Computed values

Compound; Symmetry; Case; Theory; Remark; Formation energy [eV]
Fe3Ir; R-3m; neutral Ir vacancy, 32-atom cell, Fe-rich; r²SCAN+rVV10; -; 2.1
In7GaP3As5; P1; neutral P-on-As antisite (site 4 of 5), 32-atom cell, from the pure elements; HSE06; doubtful: it includes the strain energy of another functional's geometry; 0.1
Sr₅Ga₅Bi; P-6m2, no. 187; neutral antisite bismuth on the gallium sublattice (Bi_Ga) (12-fold site), 33-site supercell, all Δμ = 0 relative to the elemental phases; r2SCAN; -; 0.9
CaTl₂Br₄; P-1, no. 2; neutral hydrogen interstitial (Hᵢ), 35-site supercell, all Δμ = 0 relative to the elemental phases; PBEsol; -; 2.4
TiCo₂NiSi₂; P2₁/m, no. 11; neutral carbon interstitial (Cᵢ), 24-site supercell, all Δμ = 0 relative to the elemental phases; PBEsol; -; 0.9
CrAu₂; I4/mmm, no. 139; neutral gold vacancy (V_Au), 24-atom simulation cell, Au-rich chemical potentials; r2SCAN; -; 1.2
Mg4CdZnSe6; P2/m; neutral Se vacancy (site 2 of 4), 48-atom cell, from the pure elements; PBEsol; -; 2.3
Si₇C₃; I-4m2, no. 119; neutral carbon vacancy (V_C) (site 2 of 2), 50-atom simulation cell, C-rich chemical potentials; mBEEF; doubtful: it includes the strain energy of another functional's geometry; 4.1
PbCd₅S₆; Pm, no. 6; neutral sulfur self-interstitial (Sᵢ), 24-site supercell, all Δμ = 0 relative to the elemental phases; r2SCAN; -; 2.1
TaRhCu₂; I-4m2, no. 119; neutral antisite rhodium on the copper sublattice (Rh_Cu) (site 1 of 2), 36-site supercell, all Δμ = 0 relative to the elemental phases; r²SCAN+SOC; -; -1.1
Cu₇Al; Fm-3m, no. 225; neutral aluminum vacancy (V_Al), 32-atom simulation cell, Al-rich chemical potentials; PET-OMAD-S (machine-learned potential); -; 1.9
HfZr₂C₂N; P3m1, no. 156; neutral oxygen interstitial (Oᵢ), 24-site supercell, all Δμ = 0 relative to the elemental phases; r2SCAN; -; -0.2
ordered Ba₁.₅Ca₀.₅Mg; P4/mmm, no. 123; neutral calcium vacancy (V_Ca), 24-site supercell, all Δμ = 0 relative to the elemental phases; r2SCAN; -; 0.8
TiFeNiAl; F-43m, no. 216; neutral aluminum vacancy (V_Al), 32-site supercell, all Δμ = 0 relative to the elemental phases; r²SCAN+rVV10; -; 4.4
Ta3WMo4; P4/mmm; neutral Ta-on-Mo antisite (8-fold site), 32-atom cell, from the pure elements; r2SCAN; -; 0.5
BaLaAgS₃; C2/m, no. 12; neutral silver vacancy (V_Ag), 36-site supercell, all Δμ = 0 relative to the elemental phases; SevenNet-l3i5 (machine-learned potential); -; 0.1
Mg₄La₂IrCu; Amm2, no. 38; neutral oxygen interstitial (Oᵢ), 24-site supercell, all Δμ = 0 relative to the elemental phases; r2SCAN; -; -5.0
K₂NaSbO₄; I-4, no. 82; neutral potassium vacancy (V_K) (site 2 of 2), 32-site supercell, all Δμ = 0 relative to the elemental phases; PBEsol; -; 4.2
ordered Ba₀.₅Sr₂.₅Mg₂; P4/mmm, no. 123; neutral strontium vacancy (V_Sr) (site 1 of 3), 40-site supercell, all Δμ = 0 relative to the elemental phases; MACE-MPA-0 (machine-learned potential); -; 1.4
HfFePd6; P4/mmm; neutral Fe-on-Pd antisite (next to 4 Hf and 8 Pd), 32-atom cell, from the pure elements; MACE-MPA-0 (machine-learned potential); -; 1.3
AuOCl; R-3; neutral Cl-on-Au antisite, 36-atom cell, from the pure elements; PBEsol; -; 1.7
YAuSi; P6₃mc, no. 186; neutral gold vacancy (V_Au), 24-site supercell, all Δμ = 0 relative to the elemental phases; PET-OMat-S (machine-learned potential); -; 1.9
Fe₅Co₃Pt₈; Pm, no. 6; neutral platinum vacancy (V_Pt) (site 6 of 8), 32-site supercell, all Δμ = 0 relative to the elemental phases; MACE-MPA-0 (machine-learned potential); -; 2.1
FeTi2O5; Cmcm; neutral O vacancy (next to 2 Fe and 2 Ti), 48-atom cell, from the pure elements; PBEsol; -; 4.5
SrAuSi; P3m1, no. 156; neutral silicon vacancy (V_Si), 54-site supercell, all Δμ = 0 relative to the elemental phases; WC; doubtful: it includes the strain energy of another functional's geometry; 1.4
Y6CoSn2; P31m; neutral Sn vacancy, 27-atom cell, from the pure elements; LDA; doubtful: it includes the strain energy of another functional's geometry; 3.4
Y8GeP3S4; R-3m; neutral S vacancy (site 1 of 2), 32-atom cell, from the pure elements; PBEsol; -; 4.6
SrZnO2; P3121; neutral Zn interstitial, 36-atom cell, from the pure elements; PBEsol; -; 2.4
Zn₇S₆Te; R3m, no. 160; neutral antisite tellurium on the zinc sublattice (Te_Zn) (site 7 of 7), 42-site supercell, all Δμ = 0 relative to the elemental phases; r2SCAN; -; 3.4
MnRuCoGa; F-43m, no. 216; neutral antisite ruthenium on the cobalt sublattice (Ru_Co), 32-site supercell, all Δμ = 0 relative to the elemental phases; BEEF-vdW; doubtful: it includes the strain energy of another functional's geometry; -0.1
ordered BiOBr₀.₅I₀.₅; -; neutral antisite iodine on the bromine sublattice (I_Br) in a sheet, 24-site supercell, all Δμ = 0 relative to the elemental phases; SOGGA; doubtful: it includes the strain energy of another functional's geometry; 0.3
2H-NbTe2; P63/mmc; neutral Nb vacancy, 24-atom cell, Te-rich; r²SCAN+rVV10; doubtful: it includes the strain energy of another functional's geometry; 1.1